Calculated properties

## Co$_3$FeTi$_{12}$ [No. 12]
mBEEF results
mean density of states in a window of roughly ±0.4 eV centred on E$_F$: 1.129 states/eV per atom

## YB12 [Fm-3m]
OFR2 results
mean density of states in a window of roughly ±0.4 eV centred on E$_F$: 0.077 states/eV per atom

## Bi$_5$SbS$_4$Te$_5$ [No. 156], +2% biaxial strain in (0001), no Poisson relaxation
r2SCAN+D3(BJ) results
elastic strain energy: 7.479 meV atom⁻¹
average in-plane normal stress (+ tensile, − compressive): 1.927 GPa

## Mg$_2$SSe [No. 156]
r2SCAN results
ΔE$_f$: -1.56 eV atom⁻¹

## Sc$_2$GeO$_5$ [No. 15], +1% [010] uniaxial strain
HSE06 results
calculated minimum direct band gap: 6.142 eV

## Cu$_6$Co [No. 69]
PBEsol results
magnetic moment per atom: 0.22 Bohr magnetons per atom

## ScCd$_2$CuTe$_4$ [No. 121]
HSE03 results
electron effective mass: 0.47 m_e

## V$_2$ScB$_6$ [No. 191], P6/mmm configuration, 50% heteroatomic pairs
r2SCAN results
cell volume per atom: 8.4 Å³/atom

## CrCl$_2$ [No. 36]
HSE06+D3 results
remark: not the ground state
calculated energy band gap: 3.34 eV

## Cu$_3$V [No. 194]
rev-vdW-DF2 results
remark: not the ground state
mean density of states in a window of roughly ±0.2 eV centred on E$_F$: 0.909 states/eV per atom
spin polarization near the Fermi level: 10.05 %
largest on-site spin moment: 1.401 μ_B

## InTa$_2$Se$_2$S$_2$ [No. 9], Cc configuration, 71% heteroatomic pairs
N12 results
mean density of states in a window of roughly ±0.4 eV centred on E$_F$: 0.416 states/eV per atom

## Sr2PbH8 [C2/m]
r2SCAN results
remark: doubtful
direction-averaged hole mass m$_h$ (harmonic mean): 4.285 m_e